compound; symmetry; case; theory; remark; ΔEf [eV]
InRh₈Ca₃; Cm; neutral antisite Ca on the Rh sublattice (site 4 of 4), supercell size: 36 atoms, reference: pure elements; BEEF-vdW; doubtful: it includes the strain energy of another functional's geometry; 1.32